crystal, system, method, Si-Ge distance (bond to the leaving group) [Å], magnitude of the imaginary frequency [cm-1], Si-O distance (forming bond) [Å], angle between the forming bond and the bond to the leaving group [degrees]
"first Si-Ge hydrolysis transition state (SiGe cluster model Si(OH)3-Ge(GeH3)3, aqueous)", "3 further explicit waters, in pure water, associative path; at this point: Si-O forms", B3LYP-D4/C-PCM, 2.387, 104, 2.258, 88